First-principles data

compound; space group; case; theory; remark; net magnetization [μ_B/atom]; experimental value
alpha-AuO₂F₆; -; -; r2SCAN+D3(BJ); -; 0.1; -
L12 FePt₃; -; -; r2SCAN+rVV10; not the ground state; 1.2; FePt3 (disordered fcc, Fm-3m): saturation moment per atom = 1 μB (disordered by cold working, low temperature)
BiCrF6; R-3; -; r2SCAN+rVV10; -; 0.4; -
SrMn₂Sb₂; P-3m1; biaxial ε∥ = -2%, (0001) plane; r2SCAN meta-GGA; "not the ground state; doubtful: it relaxed to a cell whose proportions differ from the given one's by over 8%"; 2.0; -
Ru₃Mo₃N₄; P4mm; at the lattice parameters of Nb₃Mo₃N₄; HSE06 hybrid DFT; -; 0.3; -
Eu₂Rh₄AsP₃; Amm2; -; HSE06 hybrid DFT; doubtful: the cell isn't fully relaxed; 1.5; -
Ni8Sn; I4/mmm; +3% biaxial strain in the (001) plane; HSE06 hybrid DFT; doubtful: the cell isn't fully relaxed; 0.7; -
MnRh₂Ga; Fm-3m; uniaxially strained by +0.75% along [001]; DFT (PBEsol); -; 1.0; -